With r2SCAN+SOC, we obtain for a (110)-oriented surface of Ir3Pt (space group P4/mmm, No. 123) (film 9.6 angstroms in thickness) (remark: doubtful: it includes the strain energy of another functional's geometry) an E_surf of 2.79 J/m2.